First-principles data

Calculations on CrTiC₂ in R3̄m with DFT (PBEsol) yield a density of 5.76 g/cm³, an energy above competing phases of 112 meV/atom and a states at Fermi level of 0.45 per eV per atom. With r²SCAN+U, we obtain for Ni₂SiO₄ in Pnma a density of 4.89 g/cm³ and an energy above competing phases of -8 meV/atom. Measurements on it find a density of 4.923 g/cm³ (olivine, 298 K, X-ray). With DFT (r2SCAN), we obtain for Au₅Mg in P6̄2m a density of 16.01 g/cm³, an energy above competing phases of 20 meV/atom, a cohesive energy of 3.40 eV/atom and a states at Fermi level of 0.26 per eV per atom. With DFT (PBEsol), we obtain for ZnIr₃ in R3̄m a density of 19.20 g/cm³, an energy above competing phases of 44 meV/atom and a states at Fermi level of 0.89 per eV per atom. With DFT (r2SCAN), we obtain for CuHfSi in Pnma a density of 10.01 g/cm³, an energy above competing phases of -39 meV/atom, a cohesive energy of 5.64 eV/atom and a states at Fermi level of 0.39 per eV per atom. With DFT (r2SCAN), we obtain for Pd₆HfGe in P4/mmm a density of 12.06 g/cm³, an energy above competing phases of 46 meV/atom, a cohesive energy of 4.97 eV/atom and a states at Fermi level of 0.19 per eV per atom. Calculations on Zr3Pt4 in R-3 with DFT (r2SCAN) yield a density of 13.76 g/cm³, an energy above competing phases of 33 meV/atom, a cohesive energy of 6.83 eV/atom and a states at Fermi level of 0.49 per eV per atom. Calculations on ZrSc₃O in Cm with DFT (PBEsol) yield a density of 4.36 g/cm³, an energy above competing phases of 41 meV/atom and a states at Fermi level of 1.17 per eV per atom. Calculations on La5Mo2O12 in C2/m with DFT (r2SCAN) yield a density of 6.16 g/cm³, an energy above competing phases of -13 meV/atom and a cohesive energy of 6.68 eV/atom. With DFT (r2SCAN), we obtain for Al₂CaP₂ in P6₃/mmc a density of 2.43 g/cm³, an energy above competing phases of 26 meV/atom and a cohesive energy of 4.11 eV/atom. With DFT (r2SCAN), we obtain for ZnAgZr in P4/nmm a density of 8.19 g/cm³, an energy above competing phases of 111 meV/atom, a cohesive energy of 3.46 eV/atom and a states at Fermi level of 0.76 per eV per atom. With DFT (r2SCAN), we obtain for FeCoNi3 in P4/mmm a density of 8.93 g/cm³, an energy above competing phases of 23 meV/atom, a cohesive energy of 4.75 eV/atom and a states at Fermi level of 0.55 per eV per atom. Calculations on Ca₂SrO₃ in P3̄m1 with DFT (r2SCAN) yield a density of 4.02 g/cm³, an energy above competing phases of 25 meV/atom and a cohesive energy of 5.52 eV/atom. With r²SCAN+rVV10, we obtain for AlGa₃SbAs₃ in R3m (treated as non-magnetic) a density of 5.03 g/cm³ and a cohesive energy of 3.49 eV/atom. With r²SCAN+D4, we obtain for WNbSeS₃ in Pm a density of 6.39 g/cm³, an energy above competing phases of 26 meV/atom and a states at Fermi level of 0.37 per eV per atom. With DFT (r2SCAN), we obtain for Ta₂Ge in I4/mcm a density of 14.39 g/cm³, an energy above competing phases of 60 meV/atom, a cohesive energy of 6.88 eV/atom and a states at Fermi level of 0.58 per eV per atom.